Compound	Space group	System	Method	Remark	Result
rhombohedral RhNaO$_{2}$	R3m, rhombohedral	-	PBEsol	doubtful; without LO-TO splitting	top optical phonon 513 cm-1
rhombohedral In$_{4}$HgP$_{4}$S	R3m, rhombohedral	-	HSE06	-	calculated band gap 1.16 eV
monoclinic Li$_{5}$H$_{4}$F	C2/m, monoclinic	-	SevenNet-l3i5 (machine-learned potential)	-	lowest optical phonon at the zone centre (negative if imaginary) 227.1 cm⁻¹
Al2Ga2SbAs3	Pmm2	-	GFN1-xTB (tight binding)	-	lowest optical phonon at the zone centre (negative if imaginary) 11.92 cm⁻¹
cubic AlZnCuPd	F$\bar{4}$3m, cubic	-	HSE06	-	calculated band gap 0.00 eV
rhombohedral AlScF$_{6}$	R$\bar{3}$, rhombohedral	-	PBEsol	-	energy of formation -3.78 eV/atom
monoclinic Au$_{2}$ScLuO$_{6}$	P2/m, monoclinic	+4.5% biaxial strain in the (100) plane, other dimensions held	PBEsol	without LO-TO splitting	top optical phonon 684 cm-1
monoclinic Ga$_{3}$PNSb	Cm, monoclinic	-	SevenNet-0 (machine-learned potential)	-	volume 20.4 Å³/atom
trigonal Au$_{2}$TiYGe$_{2}$	P3m1, trigonal	-	HSE06	doubtful: it includes the strain energy of another functional's geometry	energy of formation -0.64 eV/atom
tetragonal AuTa$_{2}$Si	P4/mmm, tetragonal	-	r2SCAN	-	energy of formation -0.17 eV/atom
InGaSe2I2	Cm	-	rVV10	-	lowest optical phonon at the zone centre (negative if imaginary) 29.92 cm⁻¹
Cu2CdGeSeTe3	Cm	-1.5% biaxial strain in the (001) plane	HSE06	-	calculated band gap 0.74 eV
rhombohedral Cr$_{3}$VS$_{6}$	R$\bar{3}$, rhombohedral	-	GAM	not the ground state	highest zone-centre vibration of the computed cell 302.7 cm⁻¹; largest spin moment on one atom 3.314 μB
Heusler InNi$_{2}$Mg	-	-	HSE06	-	density of states within about 0.2 eV of the Fermi level 0.415 states/eV per atom; mean Fermi velocity 8.357 10⁵ m/s
tetragonal Ir$_{2}$BaP$_{2}$	I4/mmm, tetragonal	-	PET-OMat-S (machine-learned potential)	-	energy of formation -0.86 eV/atom
Cs2NaRhF6	Fm-3m	-	r2SCAN-L	-	energy of formation -2.56 eV/atom
orthorhombic CuLaBaS$_{2}$Te	Cmcm, orthorhombic	-	r2SCAN	doubtful	hole mass (harmonic mean over directions) 0.597 m_e
ZrTi	P-6m2	1 + 1 superlattice	PBEsol	-	volume 19.7 Å³/atom
monoclinic InAg$_{8}$Au$_{2}$Sb	C2/m, monoclinic	-	N12	-	volume 18.0 Å³/atom
monoclinic MgCd$_{2}$SeTe$_{2}$	C2, monoclinic	-	LAK	-	calculated smallest direct gap 1.358 eV
cubic RhTi$_{3}$	Pm$\bar{3}$m, cubic	-	PBEsol	without LO-TO splitting	top optical phonon 295 cm-1
BeZn2SeTe2	P63mc	-	PBEsol	-	elastic constant C13 30.38 GPa; elastic constant C33 124.3 GPa; elastic constant C44 23.36 GPa; Poisson's ratio (Hill average) 0.284; longitudinal speed of sound in a polycrystal 4.191 km/s; transverse speed of sound in a polycrystal 2.303 km/s
monoclinic Li$_{3}$H$_{3}$As$_{2}$	Pm, monoclinic	-	PBEsol	without LO-TO splitting	top optical phonon 2026 cm-1
tetragonal Cd$_{4}$SnSe$_{5}$	I$\bar{4}$, tetragonal	+2% biaxial strain in the (001) plane	PET-MAD-S 1.6 (machine-learned potential)	-	volume 30.8 Å³/atom
orthorhombic Pd$_{3}$NiO$_{4}$	Fmmm, orthorhombic	-	SCAN+rVV10	-	calculated band gap 0.00 eV
triclinic In$_{2}$Rb$_{2}$SiGe$_{3}$O$_{12}$	P1, triclinic	-	r2SCAN	-	volume 13.6 Å³/atom
pyrite-type PbO2	Pa-3	+1.5% shear strain between [110] and [001]	PET-MAD-S 1.6+D3(BJ) (machine-learned potential)	-	lowest optical phonon at the zone centre (negative if imaginary) 33.27 cm⁻¹
rhombohedral GaIn$_{3}$Se$_{2}$S$_{2}$	R3m, rhombohedral	at 3 GPa	Hartree-Fock	-	calculated band gap 6.75 eV
tetragonal Al$_{8}$Ag$_{2}$RhTi	P422, tetragonal	on the lattice of TiRhCu2Al8	HSE06	-	calculated band gap 0.00 eV
Nb2O2IBr3	P1	+3% uniaxial strain along [010]	r2SCAN+D3(BJ)	without LO-TO splitting	top optical phonon 479 cm-1
Hf2PdAu3	P4mm	-	AM05	-	density of states within about 0.2 eV of the Fermi level 0.297 states/eV per atom
rhombohedral Bi$_{2}$Sb$_{2}$S$_{3}$Te$_{3}$	R$\bar{3}$m, rhombohedral	-	r2SCAN+D3(BJ)	without LO-TO splitting	top optical phonon 244 cm-1